DFT results

Crystal; Symmetry; System; Theory; Remark; Result
alpha-quartz SiO2; P3221; Na(i)–N(O) center, energetically preferred configuration in each charge state; r2SCAN; not checked against measurements; "charge-state +1 relaxation volume, Fermi level pinned to the valence band edge 18.0 Å³; relaxation volume in charge state +1 with the Fermi level at the conduction band minimum 32.9 Å³"
InP; -; P(In)–Mg(In) center, energetically preferred configuration in each charge state; HSE06; -; "charge-state -1 relaxation volume, Fermi level pinned to the valence band edge -14.8 Å³; relaxation volume in charge state -1 with the Fermi level at the conduction band minimum -29.0 Å³; lowest (most negative or least positive) strain derivative of the formation energy among defect orientations, (001) biaxial tension, charge state -1, Fermi level at the valence band maximum 55 meV/%; max. slope of formation energy vs. (001) biaxial tensile strain across orientational variants of the defect, q = -1, E_F = VBM 62 meV/%; minimum ∂E_form/∂ε over orientations, uniaxial tension along [110] with lateral relaxation, charge state -1, Fermi level at E_v -3 meV/%; upper limit over orientations of the formation energy vs. tensile strain slope, uniaxial stress along [110], charge -1, Fermi energy at the valence band edge 65 meV/%"
Ni; -; V(Ni)–Cr(Ni) center, most stable configuration on the diffusion path; RPBE; "a rival form or path lies close; this method missed its lab check"; relaxation volume -2.6 Å³
Si; -; H(i)–Zn(Si) center, energetically preferred configuration in each charge state; HSE06; -; "relaxation volume of the defect with charge 0 10.6 Å³; minimum dE_f/dε over defect orientations for biaxial tensile strain in the (001) plane, charge state 0 -83 meV/%; (dE_f/dε_∥)_max over orientations, (001) biaxial strain, tension positive, q = 0 -81 meV/%; lowest slope of formation energy vs. tensile strain among defect orientations, uniaxial stress along [110], charge 0 -70 meV/%; rate of change of the formation energy with uniaxial-stress tensile strain along [110], q = 0, highest value over orientations -6 meV/%"
monoclinic ZrO2; -; Mg(Zr)–C(O) center, energetically preferred configuration in each charge state; DD-r2SCAN; not checked against measurements; "charge-state +4 relaxation volume, Fermi level pinned to the valence band edge 9.5 Å³; relaxation volume in charge state +4 with the Fermi level at the conduction band minimum 10.7 Å³; linear strain dependence of the formation energy under in-plane biaxial tension on (001), defect charge +4, Fermi level pinned at the valence band edge -62 meV/%; strain sensitivity of the charged-state formation energy at the VBM, q = +4, uniaxial tensile stress along [100], signed per unit tensile strain 57 meV/%"
monoclinic HfO2; P21/c; Ta(Hf)–Sc(Hf) center, energetically preferred configuration in each charge state; HSEsol; not checked against measurements; "charge-state -1 relaxation volume, Fermi level pinned to the valence band edge 0.4 Å³; relaxation volume in charge state -1 with the Fermi level at the conduction band minimum -1.4 Å³"
4H-SiC; -; pair made of a C self-interstitial and a vanadium atom occupying a Si lattice site, energetically preferred configuration in each charge state; DD-r2SCAN; not checked against measurements; "relaxation volume of the defect with charge 0 13.8 Å³; formation energy sensitivity to equibiaxial tensile strain in the (001) plane for the defect with charge 0, ∂E_form/∂ε -503 meV/%; lowest slope of formation energy vs. tensile strain among defect orientations, uniaxial stress along [100], charge 0 -258 meV/%; rate of change of the formation energy with uniaxial-stress tensile strain along [100], q = 0, highest value over orientations -87 meV/%"
sinoite (Si2N2O); -; As(i) center, most stable configuration on the diffusion path; HSE06; "a rival form or path lies close; not checked against measurements"; "charge-state +1 relaxation volume, Fermi level pinned to the valence band edge 6.7 Å³; relaxation volume in charge state +1 with the Fermi level at the conduction band minimum 16.0 Å³"
zircon (ZrSiO4); -; Ge(i) center, most stable configuration on the diffusion path; HSE06; "depends on the cell's size; a rival form or path lies close; not checked against measurements"; "charge-state +4 relaxation volume, Fermi level pinned to the valence band edge 16.5 Å³; relaxation volume in charge state +4 with the Fermi level at the conduction band minimum 34.1 Å³"
α-Al2O3; R-3c; Ga(Al)–C(Al) center, energetically preferred configuration in each charge state; r2SCAN; not checked against measurements; "charge-state +3 relaxation volume, Fermi level pinned to the valence band edge 8.4 Å³; relaxation volume in charge state +3 with the Fermi level at the conduction band minimum 32.3 Å³"
rutile SnO2; -; Pt(Sn) center, energetically preferred configuration in each charge state; DD-r2SCAN; not checked against measurements; "charge-state +1 relaxation volume, Fermi level pinned to the valence band edge -4.7 Å³; relaxation volume in charge state +1 with the Fermi level at the conduction band minimum 3.9 Å³"
GaAs; -; Li(i)–Ga(As) center, energetically preferred configuration in each charge state; HSE06; -; "charge-state -1 relaxation volume, Fermi level pinned to the valence band edge 11.5 Å³; relaxation volume in charge state -1 with the Fermi level at the conduction band minimum -7.2 Å³; linear strain dependence of the formation energy under in-plane biaxial tension on (001), defect charge -1, Fermi level pinned at the valence band edge -60 meV/%; minimum ∂E_form/∂ε over orientations, uniaxial tension along [110] with lateral relaxation, charge state -1, Fermi level at E_v -35 meV/%; upper limit over orientations of the formation energy vs. tensile strain slope, uniaxial stress along [110], charge -1, Fermi energy at the valence band edge -24 meV/%"